First-principles data

r2SCAN+U predicts that BeNiAlO4 in Pnma has a heat of formation of -2.4 eV per atom.
r2SCAN+rVV10 predicts that Nb2MoTe4 in P61 has a heat of formation of -0.4 eV per atom.
DFT-r2SCAN predicts that B4CdHf3 in P3m1 has a heat of formation of -0.8 eV per atom.
DFT-r2SCAN gives La3O12V4 in P21/m a heat of formation of -3.2 eV per atom.
DFT-r2SCAN gives Mo7Si3 in Fmmm a heat of formation of -0.2 eV per atom.
DFT-r2SCAN gives CoFe5GaGe in P4/mmm a heat of formation of -0.1 eV per atom.
DFT-r2SCAN predicts that Sr6Ge in P-3m1 has a heat of formation of -0.1 eV per atom.
DFT-r2SCAN gives FeLa3Tl in P63/mmc a heat of formation of -0.1 eV per atom.